Compound	Symmetry	Method	Computed smallest direct gap [eV]
zinc blende SiGe	-	HSEsol	2.539
AgBiO$_2$	P4mm	PBE+D3(BJ)	0.689